DFT results

Be4CdTe5 (I-4, no. 82) / HSE / ΔH_f -0.49 eV/atom
Sc2PbS (R-3m) / r²SCAN / rigidity modulus 27 GPa / Young modulus 73 GPa
In5IrSr (P4/mmm, no. 123) / r²SCAN / volume 24.5 A^3/atom
Pd4Pt5 (I4/mmm) / r2SCAN+rVV10 / incompressibility 241 GPa
La4Co2Sn5 (C2/m) / r²SCAN / rigidity modulus 33 GPa / Young modulus 84 GPa
(21-30) TiSm3Sb5 surface (P63/mcm, no. 193) / r²SCAN / vacuum work function 3.64 eV
Bi3OsTh4 (P2/c, no. 13) / r2SCAN+rVV10 / incompressibility 77 GPa
Sc3AsTe2 (C2/c, no. 15) / r²SCAN / ΔH_f -1.42 eV/atom
(310) Zr4ScN5 surface (I4/m, no. 87) / r²SCAN / specific surface energy 1.58 J/m²
Ruddlesden-Popper distrontium titanate, gap: own / MPB, on r2SCAN / shortest wavelength with anomalous dispersion in a waveguide 802 nm
InGeSe (R-3m) / TASK / calculated offset of the lowest direct gap above the band gap from the TASK meta-GGA 0.00 eV
CoBaO2 (P3121, no. 152) / r²SCAN / calculated energy gap 0.88 eV